Simulation summary

free pair of neutral neon and iron atoms, spin treatment: unrestricted, state: lowest found by scalar-relativistic r2SCAN => N↑ − N↓ at 1.8 Å separation 4, N↑ − N↓ at 2 Å separation 4, N↑ − N↓ at 2.2 Å separation 4, N↑ − N↓ at 2.4 Å separation 4, N↑ − N↓ at 2.6 Å separation 4, N↑ − N↓ at 2.8 Å separation 4
free pair of neutral chromium and copper atoms, spin treatment: unrestricted, state: lowest found by scalar-relativistic Hartree-Fock (remark: unlike r2SCAN's) => N↑ − N↓ at 0.5 Å separation 5, N↑ − N↓ at 1.1 Å separation 5
free pair of neutral chlorine and mercury atoms, spin treatment: unrestricted, state: lowest found by scalar-relativistic r2SCAN => N↑ − N↓ at 0.3 Å separation 1, N↑ − N↓ at 0.35 Å separation 3, N↑ − N↓ at 0.4 Å separation 3, N↑ − N↓ at 0.45 Å separation 1, N↑ − N↓ at 0.5 Å separation 1, N↑ − N↓ at 0.6 Å separation 1
free pair of neutral germanium and cesium atoms, spin treatment: unrestricted, state: lowest found by scalar-relativistic ωB97M-V (remark: unlike r2SCAN's) => N↑ − N↓ at 0.5 Å separation 3, N↑ − N↓ at 0.6 Å separation 1